Simulation summary

DFT-r2SCAN predicts that Si on O's site in wurtzite ZnO [P63mc] has a net atomic charge of Si from Bader analysis, defect charge state +6 of 3.30 e, a net atomic charge of Si from Bader analysis, defect charge state +4 of 3.28 e and a net atomic charge of Si from Bader analysis, defect charge state +2 of 3.29 e.